First-principles data

## La3VO6(2 2 1) slab (Cmc21), 2 O termination above O and LaVO2 and, on the other side, O termination above O and O
r²SCAN+U results
mean surface excess energy per unit area: 0.79 J/m²
filled surface-state position with respect to the VB maximum: 0.39 eV
average isotropic surface stress (positive = tensile): 0.8 N/m

## tavorite-type iron(III) sulfate fluoride (C2/c)
r²SCAN+U results
E_hull: 0.0 meV/atom
mass density: 3.42 g/cm^3

## Ge2SiS4 (P21/c), nitrogen-on-sulfur substitution, crystallographic site 4e at (0.19, 0.62, 0.71), synthesis conditions most favoring the defect
r²SCAN+rVV10 with HSE06 band edges results
defect formation energy with EF halfway between the VBM and CBM: 1.56 eV

## MnAl (Pmma), (100) surface, ending in MnAl over MnAl
r2SCAN meta-GGA results
specific surface energy: 1.60 J/m²

## BiB2O4F (P32), sulfur-on-fluorine substitution
r²SCAN with HSE06 band edges results
trap level Et − Ev (2+/3+): 0.87 eV
trap depth Ec − Et (2+/3+): 5.08 eV
trap level Et − Ev (+/2+): 1.50 eV
trap depth Ec − Et (+/2+): 4.45 eV
trap level Et − Ev (−/0): 2.37 eV
trap depth Ec − Et (−/0): 3.58 eV

## La3YO6 (Ia-3), oxygen hopping between interstitial positions, ion charge: -2, path: the easiest
r²SCAN on a learned potential's paths results
activation barrier for hopping: 0.86 eV

## SrMg2N2 (P-3m1), sulfur-on-nitrogen substitution
HSE06 hybrid DFT results
trap level Et − Ev (0/+): 2.90 eV
trap depth Ec − Et (0/+): 0.01 eV

## BT4 (Pmmn)
r2SCAN meta-GGA results
E_hull: 9 meV/atom
cohesion energy: 6.68 eV/atom
mass density: 4.50 g/cm^3
expt.: density = 4.55 g/cm³ (298 K)